{"formula": "B2 IrAl", "case": "Sb_{Ir}, 1 of 16 replaced", "xc": "r2SCAN meta-GGA", "lattice constant a [Å]": 3.021, "mean distance from the doped site to its 8 nearest neighbours [Å]": 2.728, "change in volume per atom [%]": 2.809}
{"formula": "zirconium trisulfide", "sg": "P21/m, no. 11", "case": "Ge_{S} (site 2 of 3), 1 of 24 replaced", "xc": "r2SCAN+D3(BJ)", "lattice constant a [Å]": 5.030, "lattice constant b [Å]": 3.618, "lattice constant c [Å]": 9.209, "mean distance from the doped site to its nearest neighbour [Å]": 2.326, "change in volume per atom [%]": -0.984}
{"formula": "TiRhPdGa", "sg": "I-4m2, no. 119", "case": "Sn_{Ga}, 1 of 8 replaced", "xc": "r2SCAN meta-GGA", "lattice constant a [Å]": 4.002, "lattice constant c [Å]": 7.280, "mean distance from the doped site to its 12 nearest neighbours [Å]": 2.804, "change in volume per atom [%]": 1.402}
{"formula": "TiCoNi6", "sg": "P4/mmm, no. 123", "case": "Fe_{Ni} (site 1 of 2), 1 of 24 replaced", "xc": "r2SCAN meta-GGA", "lattice constant a [Å]": 5.011, "lattice constant c [Å]": 3.538, "mean distance from the doped site to its 12 nearest neighbours [Å]": 2.515, "change in volume per atom [%]": 0.430}